First-principles data

* electron-attachment-induced cleavage of vapor-phase NBr₂ into neutral NBr and the atomic bromine anion: ωB97M-V//ωB97X-D3(BJ) (remark: not checked against measurements) thermochemical threshold energy at 0 K -1.74 eV
* the gas-phase dissociative electron attachment e⁻ + La(OMe)2 → La(OMe) + OCH3⁻: PBE0-D3(BJ)//ωB97X-D3(BJ) (remark: not checked against measurements) thermochemical threshold energy at 0 K 3.16 eV
* gas-phase dissociative ionization e⁻ + P(vinyl)2 → P(vinyl)⁺ (rearranged) + C2H3 + 2 e⁻: B2GP-PLYP-D3(BJ)//ωB97X-D3(BJ) (remark: not checked against measurements) thermochemical threshold energy at 0 K 11.83 eV
* gas-phase ion-pair process e⁻ + ZrF₃(NH₂) → ZrF₃⁺ + NH₂⁻ + e⁻: ωB97M-V//ωB97X-D3(BJ) (remark: not checked against measurements) thermochemical threshold energy at 0 K 11.57 eV
* gas-phase dissociative electron attachment e⁻ + EtCp → C7H8 (SMILES CCC1=CC=C[C]1) + H⁻, parent molecule: ethylcyclopentadienyl radical: ωB97M-V//ωB97X-D3(BJ) (remark: not checked against measurements) thermochemical threshold energy at 0 K 4.14 eV
* gas-phase electron-impact dissociative ionization e + TiCl(NH₂) → TiCl⁺ + NH₂ + 2e: ωB97M-V//ωB97X-D3(BJ) (remark: not checked against measurements) thermochemical threshold energy at 0 K 10.94 eV
* the gas-phase dissociative electron attachment e⁻ + AlH(nBu) → AlH + nBu⁻: ωB97M-V//ωB97X-D3(BJ) (remark: not checked against measurements) thermochemical threshold energy at 0 K 1.67 eV
* gas-phase DEA channel RuCl(NH₂) + e⁻ → RuCl⁻ + NH₂: CCSD(T)//ωB97X-D3(BJ) (remark: not checked against measurements) thermochemical threshold energy at 0 K 1.62 eV
* the gas-phase ion-pair formation e⁻ + NiClBr → NiCl⁺ + Br⁻ + e⁻: PBE0-D3(BJ)//ωB97X-D3(BJ) (remark: not checked against measurements) thermochemical threshold energy at 0 K 9.16 eV
* gas-phase ion-pair formation e⁻ + tBuNH2 → (CH3)2CNH2⁺ + CH3⁻ + e⁻, parent molecule: tert-butylamine: ωB97M-V//ωB97X-D3(BJ) (remark: not checked against measurements) thermochemical threshold energy at 0 K 8.59 eV
* gas-phase dissociative ionization e⁻ + CMe4 → tBu⁺ + CH3 + 2 e⁻, parent molecule: neopentane: B2GP-PLYP-D3(BJ)//ωB97X-D3(BJ) (remark: this method's mean absolute error is over its lab check's limit) thermochemical threshold energy at 0 K 10.27 eV
* reaction CClBr₂I(g) + e⁻ → CClBrI⁺(g) + Br⁻(g) + e⁻: r2SCAN-D4//ωB97X-D3(BJ) (remark: not checked against measurements) thermochemical threshold energy at 0 K 6.45 eV